According to r²SCAN + spin-orbit coupling, Sn₄Te₃Se [#65] (remark: The undoped crystal's own electrons and holes change the coefficient by 10 μV/K or more up to 10¹⁹ per cm³ at 300 K, up to 10¹⁹ at 600 K and up to 10²⁰ at 900 K, and the second set's often at heavier doping and lower temperature too. Those values, of which some even have their sign reversed, hang on the overlap, and on giving electrons and holes the same relaxation time. r2SCAN can close a real gap. HSE06 gives these bands no gap) has an undoped electrical conductivity over relaxation time along the a axis at room temperature of 3.2 ×10¹⁸ per Ω m s, an undoped electrical conductivity over relaxation time along the a axis at 600 K of 5.8 ×10¹⁸ per Ω m s, an undoped electrical conductivity over relaxation time along the a axis at 900 K of 11 ×10¹⁸ per Ω m s, a conductivity-to-relaxation-time ratio (undoped, b direction, 300 K) of 2.1 ×10¹⁸ per Ω m s, a conductivity-to-relaxation-time ratio (undoped, b direction, 600 K) of 4.2 ×10¹⁸ per Ω m s and a conductivity-to-relaxation-time ratio (undoped, b direction, 900 K) of 8.9 ×10¹⁸ per Ω m s.
According to r²SCAN+U+rVV10, Cs₃Cr₂Br₉ (cesium chromium bromide) [#194] has a Cs root mean square displacement (1D RMSD) at 0 K of 0.050 Å, a Cr root mean square displacement (1D RMSD) at 0 K of 0.046 Å and a Br root mean square displacement (1D RMSD) at 0 K of 0.051 Å.
At the r²SCAN and HSE06 level, YAu2(SO4)4 [C2/m] shows an ion-clamped dielectric constant of 3.04, an ionic contribution to the dielectric constant of 4.64, an index of refraction (n) of 1.74, a birefringence of 0.299, an electronic zero-frequency reflectivity R(0) of 0.073 and an electronic polarizability αe of 30.8 Å³ per formula unit.
According to PBEsol + spin-orbit coupling, MgZn2-type ScRe₂ has a ħω_ph at 50% of cumulative ρ(77 K) of 16 meV.
At the r²SCAN+rVV10 level, AgMn₂InTe₄ (silver manganese indium telluride) [#121] shows a net spin moment of 0.00 μB/atom.
According to r²SCAN + spin-orbit coupling, electrons in NaAsS2 [P21/c] has a peak thermoelectric power factor per relaxation time at room temperature of 7.4 ×10¹⁰ W/(m K² s), a peak thermoelectric power factor per relaxation time at 600 K of 20 ×10¹⁰ W/(m K² s) and a peak thermoelectric power factor per relaxation time at 900 K of 36 ×10¹⁰ W/(m K² s).
At the DFT (r2SCAN) level, CeScS₃ (cerium scandium sulfide) [#62] (temp. 300 K) shows a lattice thermal conductivity κL of an individual 100 nm crystallite along the a axis of 1.8 W/(m K), a phonon thermal conductivity in the b direction inside one 100 nm grain of 1.8 W/(m K) and a single-grain lattice thermal conductivity κl (c axis, 100 nm grain) of 1.5 W/(m K).
According to r²SCAN + spin-orbit coupling, electron carriers in Ca(HF₂)₂ [#70] has a thermoelectric power at room temperature and a carrier density of 1e+18 cm⁻³ of -423 μV/K, a thermoelectric power at room temperature and a carrier density of 1e+19 cm⁻³ of -231 μV/K and a thermoelectric power at room temperature and a carrier density of 1e+20 cm⁻³ of -78 μV/K.
According to DFT (r2SCAN), HoD3-type SmH₃ has a cell volume per atom of 10.5 Å³/atom.
At the DFT (r2SCAN) level, Mg₂CdO₃ (magnesium cadmium oxide) [#9] (temp. 300 K) shows a median heat-carrier MFP of 140 nm, a median phonon group velocity (heat-carrying modes) of 3.2 km s⁻¹ and a median relaxation time τ of the heat carriers of 41 ps.
According to r²SCAN + spin-orbit coupling, p-type carriers in PtSnO₄ (platinum tin oxide) [#109] (remark: The undoped crystal's own electrons and holes change the coefficient by 10 μV/K or more up to 10¹⁸ per cm³ at 900 K, and the second set's often at heavier doping and lower temperature too. Those values hang on the gap, and on giving electrons and holes the same relaxation time. r2SCAN usually makes a gap too narrow. HSE06 gives these bands a gap of 2.63 eV) has a thermoelectric power at room temperature and a carrier density of 1e+18 cm⁻³ of 734 μV/K, a thermoelectric power at room temperature and a carrier density of 1e+19 cm⁻³ of 536 μV/K, a thermoelectric power at room temperature and a carrier density of 1e+20 cm⁻³ of 340 μV/K and a thermoelectric power at room temperature and a carrier density of 1e+21 cm⁻³ of 153 μV/K.
At the r²SCAN+U+rVV10 level, FeIrBr₆ (iron iridium bromide) [#163] (temp. 300 K) shows a wavenumber below which vibrational modes carry 50% of the heat current of 35 cm^-1 and a wavenumber below which vibrational modes carry 90% of the heat current of 70 cm^-1.